DFT results

Ru(PF2) adsorbed on Ru(0001) was studied in rev-vdW-DF2, where its shortest Ru(adsorbate)–Ru(surface) bond length equals 2.38 angstrom, its d(P_ads–Ru_surf), shortest equals 2.27 angstrom, its internal Ru-P bond length of the adsorbate equals 2.28 angstrom and its longest intra-adsorbate F-P bond length equals 1.63 angstrom.